DFT results

| Formula | Space group | Case | Theory | Remark | Static k value | experimental value |
|---|---|---|---|---|---|---|
| ordered Hf0.5Zr0.5Se2 | No. 11 | - | GGA-PBE | doubtful | 22 | - |
| Al4P3As | P-4m2 | +2.25% biaxial strain in the (001) plane, other dimensions held | GGA-PBE | - | 11 | - |
| Pt2SnS6 | No. 162 | - | PBE+D3(BJ) | doubtful | 15 | - |
| tetragonal TiPbO3 | No. 99 | uniaxial strain ε = +0.8% along [001] | GGA-PBE | - | 32 | unstrained TiPbO3 (perovskite, P4mm): static permittivity 190 (practical ceramic, possibly modified) |
| LuScO3 | No. 156 | - | GGA-PBE | - | 24 | - |
| AlGaIn2O6 | No. 187 | - | GGA-PBE | - | 12 | - |
| SnHf2GeO8 | No. 71 | uniaxial strain ε = -1.2% along [100] | GGA-PBEsol | - | 19 | - |
| AlN | - | (0001) plane strained biaxially by -0.5% | GGA-PBEsol | - | 9 | unstrained AlN (P63mc): static permittivity 9.1 (zero frequency) |
| willemite-II Si3N4 | - | - | GGA-PBEsol | - | 10 | Si3N4 (phase not stated): static permittivity 7 (microwave) |
| Ruddlesden-Popper Sr2HfO4 | I4/mmm | at 4 GPa | GGA-PBE | - | 64 | - |
| InPS4 | No. 82 | uniaxial strain ε = +1% along [100] | GGA-PBE | - | 9 | - |
| NaCl-type CaSe | - | shear strain of +3.38% between the [001] and [110] directions | GGA-PBEsol | - | 12 | unstrained CaSe (Fm-3m): static permittivity 7.8 |
| ideal beta-cristobalite GeO2 | - | - | GGA-PBE | - | 6 | GeO2 (phase not stated): static permittivity 7.44 (in the basal plane, 298 K, infrared) |
| TiO2 | No. 227 | (001) plane strained biaxially by +3% | GGA-PBEsol | - | 8 | unstrained TiO2 (phase not stated): static permittivity 90 (ceramic, at 1 MHz) |
| NaSbF6 | No. 225 | - | GGA-PBEsol | - | 3 | - |
| ordered ZnS0.5Se0.5 | No. 156 | (0001) plane strained biaxially by +2.4% | GGA-PBEsol | - | 10 | - |